DFT results

We ran r2SCAN on a cadmium-for-silicon substitution in zircon-type ZrSiO4 (remark: this charge state isn't settled) and found that its distance between Cd and its nearest neighbor O in the +3 charge state is 2.05 Å and its displacement of Cd from the lattice site in charge state +3 is 1.78 Å.
When a cadmium-for-strontium substitution in Aurivillius-phase strontium bismuth tantalate (space group Cmc21, #36) is calculated with DD-RSH-CAM, the distance between Cd and its nearest neighbor O in the 0 charge state is 2.32 Å and the displacement of Cd from the lattice site in charge state 0 is 0.09 Å.
We ran r2SCAN on a cadmium-for-tungsten substitution in WO3 (tungsten trioxide) (space group P21/c, #14) and found that its distance between Cd and its nearest neighbor O in the +1 charge state is 2.14 Å, its displacement of Cd from the lattice site in charge state +1 is 0.34 Å, its distance between Cd and its nearest neighbor O in the 0 charge state is 2.11 Å, its displacement of Cd from the lattice site in charge state 0 is 0.28 Å, its distance between Cd and its nearest neighbor O in the -4 charge state is 2.15 Å and its displacement of Cd from the lattice site in charge state -4 is 0.12 Å.
We ran r2SCAN on a cadmium-for-titanium substitution in Pb2ZrTiO6 (PZT 50/50) (space group R3m, #160) (remark: this charge state isn't settled) and found that its distance between Cd and its nearest neighbor O in the +2 charge state is 2.14 Å, its displacement of Cd from the lattice site in charge state +2 is 0.08 Å, its distance between Cd and its nearest neighbor O in the -2 charge state is 2.17 Å and its displacement of Cd from the lattice site in charge state -2 is 0.03 Å.